Calculated properties

Ti2Nb3CN4 [Immm, orthorhombic], +1.2% equibiaxial strain in (010)
functional: DFT (PBEsol)
remark: doubtful
strain energy per atom: 6.387 meV atom⁻¹

Co-Pd-Ni compound Co2PdNi [Pmmm, orthorhombic]
functional: PET-OMat-S (machine-learned potential)
lowest optical phonon frequency at Γ (imaginary shown as negative): 117.0 1/cm

Pt-Cu-In compound Pt2CuIn [P4/mmm, tetragonal], ε = +2% along [100], all other strain components zero
functional: PW91
average DOS within approximately ±0.2 eV of the Fermi level: 0.274 states/eV per atom

AlN (aluminum nitride) [P-6m2, hexagonal]
functional: rev-vdW-DF2
conduction-band effective mass: 0.21 m_e